r2SCAN gives Mg3Pt5B2 [P4/mbm] a net magnetic moment μ of 0.00 μ_B/atom.
r2SCAN predicts that Ga₅Al₃GeO₁₄ [P1] has a ρ of 5.64 g/cm³, an energy above the convex hull of competing phases of 34 meV/atom and an atomisation energy per atom of 5.40 eV atom⁻¹.
r2SCAN predicts that BaYAgSeS₂ [P2₁/m] has a ρ of 5.08 g/cm³, an energy above the convex hull of competing phases of 2 meV/atom and an atomisation energy per atom of 4.80 eV atom⁻¹.
r2SCAN predicts that Ce3Pd2O8 [I4/mmm] has a net magnetic moment μ of 0.00 μ_B/atom.